First-principles data

1. AlN (aluminium nitride), Hf_{Al}–Mg_{Al}, charge -1, spin 1/2, about Cs symmetry, nucleus: Al with 4 N at 1.87 to 1.91 Å, 3.25 Å from the atom with the most spin: PBEsol on HSE06 geometries quadrupole coupling constant CQ(²⁷Al) 3.05 MHz, atomic spin population (Voronoi partitioning) 0.013 electrons